First-principles data

* tetragonal GeO2, Al_{Ge}–V_{O} pair, in its lowest form at each charge: DFT-HSE06 (remark: not checked against measurements) change in charged-state formation energy at E_F = VBM, q = -1, hydrostatic ΔV/V = -1.5% 37 meV, change in charged-state formation energy at E_F = VBM, q = -1, hydrostatic ΔV/V = +1.5% -51 meV, formation enthalpy change of the defect in charge state -1 with -2% equibiaxial strain in the (001) plane, Fermi energy at the valence-band edge 238 meV, formation enthalpy change of the defect in charge state -1 with +2% equibiaxial strain in the (001) plane, Fermi energy at the valence-band edge -284 meV, ΔE_f (q = -1, E_F = E_VBM) at -1% strain under uniaxial stress along [100] 42 meV, ΔE_f (q = -1, E_F = E_VBM) at +1% strain under uniaxial stress along [100] -32 meV
* c-In2O3, Al_{In}–W_{In} pair, in its lowest form at each charge: DFT-HSE06 (remark: not checked against measurements) change in charged-state formation energy at E_F = VBM, q = +3, hydrostatic ΔV/V = -1.5% -162 meV, change in charged-state formation energy at E_F = VBM, q = +3, hydrostatic ΔV/V = +1.5% 150 meV, formation energy shift for q = +3 at E_F = E_V under -2% in-plane biaxial strain on (001), energetically preferred orientation -150 meV, formation energy shift for q = +3 at E_F = E_V under +2% in-plane biaxial strain on (001), energetically preferred orientation 223 meV, E_form(ε = -1%) − E_form(ε = 0), uniaxial σ ∥ [110], q = +3, E_F = E_V, lowest-energy orientation -29 meV, E_form(ε = +1%) − E_form(ε = 0), uniaxial σ ∥ [110], q = +3, E_F = E_V, lowest-energy orientation 29 meV
* wurtzite GaN [#186], Zn_{Ga}–H_{i} pair, in its lowest form at each charge: DFT-HSE06 (remark: not checked against measurements) hydrostatic strain-induced shift in formation energy for charge state q = 0 at ΔV/V = -1.5% 132 meV, hydrostatic strain-induced shift in formation energy for charge state q = 0 at ΔV/V = +1.5% -130 meV, change in defect formation energy at -2% biaxial strain in the (001) plane for charge state 0 186 meV, change in defect formation energy at +2% biaxial strain in the (001) plane for charge state 0 -179 meV, change in defect formation energy at -1% strain under uniaxial stress along [100], charge state 0 30 meV, change in defect formation energy at +1% strain under uniaxial stress along [100], charge state 0 -32 meV
* 4H-SiC, Mg_{Si}–F_{i} pair, in its lowest form at each charge: DFT-HSE06 (remark: the spin is unsure; not checked against measurements) change in charged-state formation energy at E_F = VBM, q = +1, hydrostatic ΔV/V = -1.5% 332 meV, change in charged-state formation energy at E_F = VBM, q = +1, hydrostatic ΔV/V = +1.5% -325 meV, formation enthalpy change of the defect in charge state +1 with -2% equibiaxial strain in the (001) plane, Fermi energy at the valence-band edge 646 meV, formation enthalpy change of the defect in charge state +1 with +2% equibiaxial strain in the (001) plane, Fermi energy at the valence-band edge -523 meV, E_form(ε = -1%) − E_form(ε = 0), uniaxial σ ∥ [100], q = +1, E_F = E_V, lowest-energy orientation 174 meV, E_form(ε = +1%) − E_form(ε = 0), uniaxial σ ∥ [100], q = +1, E_F = E_V, lowest-energy orientation -91 meV
* bromellite (BeO), B_{Be}–V_{Be} pair, in its lowest form at each charge: DFT-HSE06 (remark: not checked against measurements) change in charged-state formation energy at E_F = VBM, q = -1, hydrostatic ΔV/V = -1.5% 16 meV, change in charged-state formation energy at E_F = VBM, q = -1, hydrostatic ΔV/V = +1.5% -23 meV, formation enthalpy change of the defect in charge state -1 with -2% equibiaxial strain in the (001) plane, Fermi energy at the valence-band edge -15 meV, formation enthalpy change of the defect in charge state -1 with +2% equibiaxial strain in the (001) plane, Fermi energy at the valence-band edge -166 meV, E_form(ε = -1%) − E_form(ε = 0), uniaxial σ ∥ [100], q = -1, E_F = E_V, lowest-energy orientation 5 meV, E_form(ε = +1%) − E_form(ε = 0), uniaxial σ ∥ [100], q = -1, E_F = E_V, lowest-energy orientation -32 meV
* hexagonal La2O3 [P-3m1], Ge on La's site next to N on O's site, in its lowest form at each charge: DFT-HSE06 (remark: not checked against measurements) hydrostatic strain-induced shift in formation energy for charge state q = 0 at ΔV/V = -1.5% -10 meV, hydrostatic strain-induced shift in formation energy for charge state q = 0 at ΔV/V = +1.5% -10 meV, change in defect formation energy at -2% biaxial strain in the (001) plane for charge state 0 -389 meV, change in defect formation energy at +2% biaxial strain in the (001) plane for charge state 0 229 meV, formation enthalpy change of the defect in charge state 0 with uniaxial loading along [100] to -1% strain, preferred orientation -31 meV, formation enthalpy change of the defect in charge state 0 with uniaxial loading along [100] to +1% strain, preferred orientation 22 meV
* ZrHfO4 [#7], C_{O}–Y_{Hf} pair, an ordered alloy, in its lowest form at each charge: DFT-HSE06 (remark: the pair may not be bound; the supercell may bias an open shell's anisotropy; not checked against measurements) change in charged-state formation energy at E_F = VBM, q = -2, hydrostatic ΔV/V = -1.5% 283 meV, change in charged-state formation energy at E_F = VBM, q = -2, hydrostatic ΔV/V = +1.5% -264 meV, formation enthalpy change of the defect in charge state -2 with -2% equibiaxial strain in the (001) plane, Fermi energy at the valence-band edge 436 meV, formation enthalpy change of the defect in charge state -2 with +2% equibiaxial strain in the (001) plane, Fermi energy at the valence-band edge -455 meV, ΔE_f (q = -2, E_F = E_VBM) at -1% strain under uniaxial stress along [100] 31 meV, ΔE_f (q = -2, E_F = E_VBM) at +1% strain under uniaxial stress along [100] -31 meV
* beta-Ga2O3 [C2/m], Cl on O's site next to Zn on Ga's site, in its lowest form at each charge: DFT-HSE06 (remark: not checked against measurements) change in charged-state formation energy at E_F = VBM, q = +2, hydrostatic ΔV/V = -1.5% 212 meV, change in charged-state formation energy at E_F = VBM, q = +2, hydrostatic ΔV/V = +1.5% -216 meV, formation enthalpy change of the defect in charge state +2 with -2% equibiaxial strain in the (001) plane, Fermi energy at the valence-band edge 241 meV, formation enthalpy change of the defect in charge state +2 with +2% equibiaxial strain in the (001) plane, Fermi energy at the valence-band edge -88 meV, ΔE_f (q = +2, E_F = E_VBM) at -1% strain under uniaxial stress along [100] -35 meV, ΔE_f (q = +2, E_F = E_VBM) at +1% strain under uniaxial stress along [100] 38 meV